Relaxed structures from a DFT study of F on O's site next to a vacancy of O in HfSiO4 (I41/amd)

They can include metastable forms, forms that only their symmetry keeps from distorting, and reference structures, such as a clean host or a free molecule. Many lattices were held, and may come from another functional. Learned potentials proposed many of the starting structures, and made any amorphous part.

A supercell with the defect (1 F, 30 Hf, 118 O and 30 Si atoms, net moment 1 μB), relaxed in HSE06:
179
Lattice="9.8718 3.2906 8.9562 3.2906 -9.8718 -8.9562 -3.2906 9.8718 -8.9562" pbc="T T T"
O -0.018 0.429 -16.745
Si -0.011 1.642 -15.661
O 1.219 -1.649 -15.267
O 1.211 1.629 -14.589
Hf 3.293 1.643 -14.178
O 3.301 -0.431 -13.768
O 0.005 3.705 -13.113
Si 3.305 -1.645 -12.687
Hf 0.016 1.627 -12.679
O 2.071 -4.93 -12.276
O 2.089 1.642 -12.275
O 4.514 1.649 -12.271
O 2.089 -1.651 -11.609
O 4.52 -1.652 -11.609
Si 3.283 -4.938 -11.192
Si 3.301 1.647 -11.192
Hf -0.031 4.922 -11.215
O 0.033 0.421 -10.773
O 6.605 0.433 -10.789
O 0.004 2.846 -10.793
O 6.582 2.869 -10.77
O 3.287 -6.153 -10.109
O 3.289 -3.726 -10.111
O 3.299 0.433 -10.113
O 3.3 2.86 -10.108
Hf 3.281 -8.233 -9.688
Hf 3.307 -1.646 -9.708
Si 0.008 1.642 -9.702
Si 6.588 1.644 -9.703
Hf 3.285 4.936 -9.694
O 5.381 -1.653 -9.297
O 1.224 -1.633 -9.296
O -1.221 4.942 -9.315
O 1.21 4.936 -9.292
O 5.367 4.982 -9.253
O 5.362 -4.936 -8.615
O 5.374 1.64 -8.622
O 7.8 1.643 -8.621
O 1.22 1.664 -8.619
O -1.214 8.227 -8.626
Hf 3.289 -4.937 -8.209
Si 6.597 -1.649 -8.222
Hf 3.296 1.647 -8.208
Si -0.01 4.948 -8.225
Si 6.577 4.981 -8.158
O 3.287 -7.012 -7.783
O 3.289 -2.861 -7.799
O 3.304 -0.43 -7.802
O 3.304 3.726 -7.787
O 3.29 6.155 -7.783
O 6.595 -2.863 -7.138
O 6.593 -0.436 -7.139
O -0.014 3.738 -7.138
O 6.578 3.733 -7.116
O -0.006 6.158 -7.139
O 6.579 6.176 -7.023
Hf 6.579 -4.939 -6.714
Si 3.297 -1.644 -6.723
Hf 6.586 1.642 -6.726
Hf -0.003 1.681 -6.724
Si 3.299 4.939 -6.704
Hf 0.005 8.23 -6.719
O 2.051 -4.928 -6.281
O 4.491 -4.933 -6.306
O 2.075 1.647 -6.306
O 4.505 1.643 -6.304
O 8.661 1.64 -6.306
O 2.092 8.23 -6.309
O 4.532 8.233 -6.279
O 4.508 -1.655 -5.64
O 8.661 -1.651 -5.648
O 2.079 -1.629 -5.647
O 2.076 4.926 -5.635
O 8.648 4.948 -5.614
O 4.511 4.952 -5.613
Si 3.281 -4.94 -5.221
Hf 6.587 -1.654 -5.232
Si 3.289 1.64 -5.225
Si 9.879 1.638 -5.229
Hf 6.58 4.881 -5.157
Hf -0.006 4.951 -5.23
Si 3.301 8.224 -5.219
O 6.582 -6.153 -4.81
O 6.58 -3.728 -4.811
O 6.581 0.417 -4.817
O -0.007 0.48 -4.815
O 6.582 2.832 -4.821
O -0.008 2.887 -4.806
O 0.009 7.017 -4.818
O 3.286 6.997 -4.154
O 3.282 -3.728 -4.141
O 9.869 -3.723 -4.139
O 3.29 0.426 -4.146
O 9.876 0.425 -4.148
O 3.279 2.85 -4.141
O 9.887 2.848 -4.144
O 3.302 9.436 -4.139
Si 6.583 7.516 -3.769
Si 6.576 -4.941 -3.725
Hf 3.29 -1.65 -3.735
Hf 9.87 -1.648 -3.74
Si 6.582 1.622 -3.728
Si -0.009 1.681 -3.718
Hf 3.273 4.918 -3.72
O 5.366 -1.653 -3.321
O 7.794 -1.651 -3.323
O 1.213 -1.618 -3.341
O 5.341 4.786 -3.288
O 7.82 4.787 -3.288
O 1.204 4.935 -3.318
O 5.36 -4.946 -2.65
O 5.366 1.631 -2.65
O 7.798 1.63 -2.653
O 5.38 8.069 -2.716
O 7.786 8.067 -2.716
O 7.791 -4.937 -2.639
O 1.207 1.651 -2.644
Hf 3.328 8.213 -2.255
Hf 9.864 -4.927 -2.218
Si 6.58 -1.653 -2.241
Hf 3.287 1.637 -2.237
Hf 9.88 1.642 -2.244
Si 6.581 4.888 -2.235
O 3.273 -2.865 -1.834
O 9.869 -2.853 -1.83
O 3.292 -0.438 -1.831
O 9.871 -0.427 -1.824
O 3.259 3.704 -1.813
O 3.29 6.131 -1.832
O 6.577 -2.864 -1.156
O 6.583 -0.44 -1.158
O 6.579 6.106 -1.156
O 6.585 10.28 -1.198
O 6.581 3.695 -1.128
Si 3.288 -1.652 -0.752
Hf 6.584 8.204 -0.817
Si 9.87 -1.643 -0.747
Hf 6.581 1.636 -0.74
Si 3.283 4.925 -0.742
O 4.518 8.226 -0.358
O 11.077 -4.894 -0.296
O 2.068 1.632 -0.327
O 4.5 1.638 -0.333
O 8.662 1.661 -0.34
O 4.505 -1.65 0.33
O 8.655 -1.651 0.334
O 11.085 -1.651 0.334
O 4.497 4.923 0.338
O 8.664 4.938 0.333
Hf 6.58 -1.649 0.744
Si 3.286 1.642 0.748
Si 9.879 1.674 0.733
Hf 6.578 4.929 0.748
Hf 6.584 11.504 0.739
O 6.583 7.008 1.139
O 6.582 9.44 1.141
O 6.59 0.424 1.161
O 6.576 2.852 1.167
O 3.294 0.429 1.83
O 9.874 0.469 1.816
O 3.285 2.855 1.831
O 9.878 2.893 1.816
Hf 9.871 -1.582 2.235
Si 6.582 1.64 2.242
Si 6.582 8.224 2.217
O 5.365 4.933 2.654
O 7.794 4.94 2.654
O 5.37 1.633 3.325
O 7.8 1.657 3.316
O 7.793 8.227 3.308
Hf 9.875 1.748 3.712
Si 6.579 4.935 3.736
F 9.874 -0.274 4.088
O 6.58 3.723 4.819
Hf 6.589 1.646 5.226
O 8.662 1.673 5.618
O 8.65 4.947 6.321
Si 9.874 1.637 6.699
O 9.868 2.846 7.797
